According to r2SCAN, K2LiCuF6 [Fm-3m] has a mass per unit volume of 3.54 g/cc, an energy relative to the most stable decomposition products of -40 meV/atom and an atomization energy per atom of 3.88 eV per atom.